Computed values

With LDA, we obtain for a Bi-for-Sn substitution (site 3 of 3) in trigonal NbSn3S7Se (No. 156) (1 in 9) a DOS within ~0.4 eV of E_F of 0.238 states/eV per atom.
With r2SCAN-L, we obtain for tetragonal CoPd2CuO (No. 123) a DOS within ~0.4 eV of E_F of 0.662 states/eV per atom, a spin polarization near the Fermi level of -53.18 % and a highest spin magnetic moment among all atomic sites of 1.462 Bohr magnetons.